Simulation summary

At the r²SCAN+rVV10 level, the reaction O-H* + MoO2Cl2 → O-MoO2Cl* + HCl at a full inhibitor layer of pinacolborane (bound by HBpin + H* → BC6H12O2* + H2; 2.7 per nm²), less one molecule per cell, on amorphous Al2O3 with 7.2 OH/nm² (lateral cell area: 1.11 nm²) (remark: one patch of a glass that a learned potential made; the slab has a lower form) shows a partial charge of the reacting O atom at the transition state from Bader analysis of -1.29 e, a partial charge of the reacting H atom at the transition state from Bader analysis of 0.50 e, a partial charge of the reacting Mo atom at the transition state from Bader analysis of 2.57 e and a partial charge of the reacting Cl atom at the transition state from Bader analysis of -0.57 e.
According to transition-state theory on rev-vdW-DF2//r²SCAN+rVV10, the reaction [C4H9S]* + MoO2Cl2 → Cl* + [C4H9S]MoO2Cl at a full inhibitor layer of butanethiol (bound by BuSH → C4H9S* + ½ H2; 5.7 per nm²) on 0.25 ML O(hcp)/Ru(0001) in the (2×2) phase (1.76 nm² surface unit cell, gas-phase pressure of 10 Pa) (remark: not checked against measurements; from a constrained structure, not a true saddle; the top may be a constrained point on the way into the layer; with estimated vibrations) has an Arrhenius activation energy referenced to the adsorbed state at 400 °C of 2.60 eV, a log10[k(400 °C)/s⁻¹] for the adsorbed precursor state reacting of -6.6, a log10(k_rev/s⁻¹) at 400 °C of 6.1 and a lg of the reactive collision probability at the surface at 400 °C of -20.4.
At the transition-state theory on optB88-vdW//r²SCAN+rVV10 level, MoO2Cl2 adsorbed on a full inhibitor layer of bis(dimethylamino)dimethylsilane (bound by SiMe2(NMe2)2 + H* → SiC4H12N* + C2H7N; 1.7 per nm²), less one molecule per cell, on amorphous HfO2 with 6.7 OH/nm² (1.19 nm² surface unit cell, gas-phase pressure of 10 Pa) (remark: not checked against measurements; one patch of a glass that a learned potential made; with estimated vibrations) shows a log10 of the fractional coverage of physisorbed or chemisorbed intact molecules in equilibrium with the gas at 400 °C, not counting reactions of -2.9.
According to HSE06-D3(BJ)//r²SCAN+rVV10, the reaction Ru(EtCp)* + H2 → RuH(EtCp)* + H* (with that H on an atom that held the fragment) on amorphous MoO3 with 4.1 OH per nm² (a model of molybdenum's native oxide), carrying the product of O-H* + Ru(EtCp)(dmpd) → O-Ru(EtCp)* + Hdmpd (lateral cell area: 1.46 nm²) (remark: not checked against measurements; from a constrained structure, not a true saddle; one patch of a glass that a learned potential made; the precursor's own reaction is doubtful) has a transition-state energy relative to the adsorbed state of 0.67 eV and a saddle-point energy relative to the isolated reactants of 0.55 eV.
At the r²SCAN+rVV10 level, methoxo(methyl)bis(methylcyclopentadienyl)hafnium adsorbed on amorphous Si2N2O with surface coverages of 1.7 nm⁻² for NH2, 3.4 nm⁻² for OH and 3.4 nm⁻² for NH (lateral cell area: 1.18 nm²) (remark: one patch of a glass that a learned potential made; the slab has a lower form) shows a Δμz of the cell on adsorption, with z along the outward normal and positive meaning positive end outward of -0.05 e Å, a zero-point energy correction to the adsorption energy of 0.04 eV and an adsorption entropy from harmonic vibrational frequencies at 250 °C and 1 bar of -210 J/(mol K).
According to transition-state theory on optB88-vdW//r²SCAN+rVV10, the reaction SiCl4 → SiCl3* + Cl* on clean Si0.5Ge0.5(100)-p(2×2) with buckled dimers (1.22 nm² surface unit cell, gas-phase pressure of 10 Pa) (remark: r2SCAN+rVV10 missed its lab check on sticking probabilities; a lower path may exist; one random arrangement of the alloy; the product may have a lower form; the saddle covers only part of the step) has a log10(r_net / s⁻¹) per site at 250 °C, competing reactions neglected of 1.0, a log10(r_net / s⁻¹) per site at 350 °C, competing reactions neglected of 0.9 and a log10(r_net / s⁻¹) per site at 450 °C, competing reactions neglected of 0.6.
According to r²SCAN+rVV10, the reaction [C6H5N]H* + MoO2(acac)2 → [C6H5N]MoO2(acac)* + Hacac (MoO2(acac)2 = bis(acetylacetonato)dioxomolybdenum) at a full inhibitor layer of aniline (bound by aniline → C6H6N* + ½ H2; 2.7 per nm²) on bare (110) face of tungsten (lateral cell area: 1.48 nm²) (remark: not checked against measurements; from a constrained structure, not a true saddle) has a saddle-point energy relative to the isolated reactants of -1.40 eV and a transition-state energy relative to the adsorbed state of 1.71 eV.
At the transition-state theory on rev-vdW-DF2//r²SCAN+rVV10 level, the reaction MoO2Cl2 → MoO2Cl* + Cl* at a full inhibitor layer of (dimethylamino)trimethylsilane (bound by SiMe3(NMe2) → SiC3H9* + C2H6N*; 1.1 per nm²) on Mo(110), with half a layer of O in threefold hollows (2×1) (1.82 nm² cell, gas at 10 Pa) (remark: not checked against measurements; from a constrained structure, not a true saddle; the inhibitors move aside, over an unknown barrier; with estimated vibrations) shows an Arrhenius activation energy referenced to the adsorbed state at 400 °C of 0.21 eV, a log10[k(400 °C)/s⁻¹] for the adsorbed precursor state reacting of 11.7, a log10(k_rev/s⁻¹) at 400 °C of 11.7 and a log10 of the gross forward rate per site in s⁻¹ at 400 °C, not corrected for the reverse reaction of 4.2.
At the optB88-vdW//r²SCAN+rVV10 level, the reaction O-H* + MoCl5 → O-MoCl4* + HCl on α-cristobalite SiO2(101) with 4.9 single silanols per nm² (1.63 nm² cell) (remark: r2SCAN+rVV10 missed its lab check on barriers; a lower path may exist; a proton moves first, over the path's highest saddle) shows a transition-state energy (relative to the separated reactants, after a proton's move) of -1.03 eV and a transition-state energy of a proton's move on adsorption (relative to the separated reactants) of -0.48 eV.
At the transition-state theory on HSE06-D3(BJ)//r²SCAN+rVV10 level, the reaction Si-H* + Si3H8 → Si-SiH2(SiH3)* + SiH4 on Si(110), with one H on each top Si atom (1.25 nm² cell, gas at 10 Pa) (remark: r2SCAN+rVV10 missed its lab check on sticking probabilities; with estimated vibrations) shows a log10(r_net / s⁻¹) per site at 150 °C, competing reactions neglected of -23.3, a log10(r_net / s⁻¹) per site at 250 °C, competing reactions neglected of -19.0, a log10(r_net / s⁻¹) per site at 350 °C, competing reactions neglected of -16.0 and a log10(r_net / s⁻¹) per site at 450 °C, competing reactions neglected of -13.8.
At the transition-state theory on rev-vdW-DF2//r²SCAN+rVV10 level, H2 adsorbed on amorphous WO3 (OH coverage 4.1 nm⁻²) as native tungsten oxide, functionalized via O-H* + MoCl5 → O-MoCl4* + HCl (lateral cell area: 1.46 nm²) (remark: not checked against measurements; one patch of a glass that a learned potential made; the precursor's own reaction is doubtful) shows a log10 of the first-order rate constant for molecular desorption in s⁻¹ at 150 °C of 12.0, a log10 of the first-order rate constant for molecular desorption in s⁻¹ at 250 °C of 11.9, a log10 of the first-order rate constant for molecular desorption in s⁻¹ at 350 °C of 11.8 and a log10 of the first-order rate constant for molecular desorption in s⁻¹ at 450 °C of 11.7.
According to rev-vdW-DF2//r²SCAN+rVV10, the reaction MoCl5 → MoCl4* + Cl* at a full inhibitor layer of butanethiol (bound by BuSH → C4H9S* + ½ H2; 7.0 per nm²) on bare Rh(111) (0.99 nm² cell) (remark: not checked against measurements; a structure isn't fully relaxed; a surface atom is drawn up, over an unknown barrier; from a constrained structure, not a true saddle; its electronic state is in doubt; r2SCAN+rVV10's magnetism here may be an artefact; the adsorbed precursor is ionized, so this holds only at about one per cell) has a transition-state energy relative to the adsorbed state of 4.90 eV.
At the transition-state theory on rev-vdW-DF2//r²SCAN+rVV10 level, the reaction [C4H9S]* + GaCl3 → Cl* + [C4H9S]GaCl2 at a full inhibitor layer of butanethiol (bound by BuSH → C4H9S* + ½ H2; 5.6 per nm²) on TiN (100), bare (1.78 nm² surface unit cell, gas-phase pressure of 10 Pa) (remark: not checked against measurements; from a constrained structure, not a true saddle; the reference layer relaxed to a lower form; the top may be a constrained point on the way into the layer; with estimated vibrations) shows an Arrhenius activation energy referenced to the adsorbed state at 250 °C of 1.56 eV, a log10[k(250 °C)/s⁻¹] for the adsorbed precursor state reacting of -3.0 and a lg of the reactive collision probability at the surface at 250 °C of -17.1.
At the transition-state theory on r²SCAN+rVV10 level, the reaction Hf(NEtMe)4 → C12H31HfN4* + H* (by C-H scission; Hf(NEtMe)4 = tetrakis(ethylmethylamido)hafnium) on bare (100) face of copper (1.01 nm² surface unit cell, gas-phase pressure of 10 Pa) (remark: this method missed its lab check on sticking probabilities; crowded by its periodic images) shows an Arrhenius activation energy referenced to the adsorbed state at 250 °C of 0.83 eV, a log10 of the pre-exponential factor for the reaction from the adsorbed state in s⁻¹ at 250 °C of 13.6, a log10[k(250 °C)/s⁻¹] for the adsorbed precursor state reacting of 5.6 and a log10(k_rev/s⁻¹) at 250 °C of 5.4.
At the transition-state theory on rev-vdW-DF2//r²SCAN+rVV10 (no better than guessing on published processes) level, the initial uptake of bis(acetylacetonato)dicarbonylruthenium with no inhibitor on clean Mo(110) surface versus an a-SiO2 surface with 4.1 OH groups per nm² (precursor supplied at 10 Pa) (remark: this method missed its lab check on sticking probabilities; first steps on ideal surfaces, not a film's selectivity; one patch of a glass that a learned potential made; the slab has a lower form; this approach missed its lab check on selectivity; uptake on Mo(110) may be too high; uptake on SiO2 is rough) shows a log10 of the relative uptake rate on Mo(110) versus SiO2 at 250 °C of 11.5 and a log10 of the relative uptake rate on Mo(110) versus SiO2 at 350 °C of 10.0.
According to r²SCAN+rVV10, the reaction Mo(CO)2(NO)* + H2 → MoH(CO)2(NO)* + H* (with that H on an atom that held the fragment) on amorphous TiO2 with 4.1 OH per nm², carrying the product of O-H* + Mo(MeCp)(CO)2(NO) → O-Mo(CO)2(NO)* + MeCpH (lateral cell area: 1.46 nm²) (remark: not checked against measurements; one patch of a glass that a learned potential made) has a transition-state energy relative to the adsorbed state of 0.91 eV, a saddle-point energy relative to the isolated reactants of 0.56 eV and an energy of the adsorbed products relative to the separated reactants of -0.35 eV.